First-principles data

Q: What does PET-OMAD-S (machine-learned potential) give for the (110) surface of CsKSnCl6 (F-43m) (14.9 Å film)?
A: The surface energy per unit area is 0.06 J/m2.

Task: estimate the PBE+D3(BJ) result for a (10-10)-oriented hexagonal LiCl surface (P63mc) (6.8 Å slab).
Answer: surface energy per unit area 0.37 J/m2

Task: estimate the PET-MAD-S 1.6 (machine-learned potential) result for the (0001) surface of gray antimony (Sb) (11.1 Å slab).
Answer: surface energy per unit area 0.19 J/m2

Task: estimate the PBE result for the (010) surface of Ca2PbO4 (Pbam) (5.0 Å film).
Answer: average distance from each atom to its closest neighbor 2.194 Å, slab thickness between the outermost nuclei 3.689 Å and min. internuclear distance 2.155 Å